Calculated properties

Calculations on tetragonal ordered CaMgSn$_{0.25}$Ge$_{0.75}$ (I4mm, tetragonal) with optB86b-vdW (remark: doubtful: it includes the strain energy of another functional's geometry) yield an energy of mixing from CaMgSn and CaMgGe in the P4/nmm structure of 10.53 meV/atom.
With optB86b-vdW, we obtain for orthorhombic ordered CaMgSn$_{0.5}$Ge$_{0.5}$ (Imma, orthorhombic) (remark: doubtful: it includes the strain energy of another functional's geometry) an energy of mixing from CaMgSn and CaMgGe in the P4/nmm structure of 13.37 meV/atom.